1. trigonal PbP [P-3m1]: BEEF-vdW (remark: doubtful: it relaxed to a cell whose proportions differ from the given one's by over 8%) mean density of states in a window of roughly ±0.2 eV centred on EF 0.567 states/eV per atom, Fermi-surface average of vF 6.348 10⁵ m/s
2. tetragonal ScAu2O4 [I41/a]: MACE-MPA-0 (machine-learned potential) bulk elastic modulus 135 GPa
3. monoclinic MgVF6 [C2/m], (100) plane strained biaxially by +2%, remaining dimensions unchanged: HISS computed band-gap energy 3.84 eV
4. chalcopyrite AgInSe2 [I-42d], +1% biaxial strain in the (110) plane, other dimensions held: HSE06 hybrid DFT average nearest-neighbor distance 2.635 Å, min. Ag–1NN distance 2.694 Å, d_max from Ag to its first coordination shell 2.698 Å
5. LiFeO3 [R-3]: HSE06 hybrid DFT ΔEf -1.27 eV per atom
6. Nb7Ni [R-3m], +0.5% uniaxial strain along [11-20]: PET-OMat-S (machine-learned potential) E(ε) − E(0) 0.111 meV/atom, stress along the uniaxial loading direction (positive for tension) 0.401 GPa
7. monoclinic Bi2TaAsO8 [P2/c]: DFT (PBEsol) ΔEf -1.76 eV per atom
8. rhombohedral CuSc4MnSe8 [R3m]: PET-OMat-S (machine-learned potential) ΔEf -1.25 eV per atom